Calculated properties

r2SCAN+rVV10 gives orthorhombic Cs₂BiTe₃ (No. 63) a size of the Bi NMR quadrupolar coupling CQ of 324 MHz and a Bi NQR frequency ν_NQR (highest line) of 51.5 MHz.